crystal; space group; method; result
orthorhombic ZnCaGe; Pnma; r²SCAN; "Im ε_inter at ħω = 0.5 eV 7.9; Im ε_inter at ħω = 0.75 eV 2.7; Im ε_inter at ħω = 1 eV 4.3; Im ε_inter at ħω = 1.25 eV 11; Im ε_inter at ħω = 1.5 eV 21; Im ε_inter at ħω = 2 eV 21"
tetragonal PtIrBa2N; P4/mmm; r2SCAN+rVV10; "electron occupation of the 2p subshell per nitrogen atom 4.1; centroid of the occupied N 2p PDOS (E_F = 0) -4.64 eV"
monoclinic U3Rb2Se8; C2/m; r2SCAN+rVV10; effective mass of electrons 0.77 mₑ
hexagonal Sn2IrSc6; P-62m; r²SCAN; "electron occupation of the 5p subshell per tin atom 3.4; centroid of the occupied Sn 5p PDOS (E_F = 0) -2.35 eV"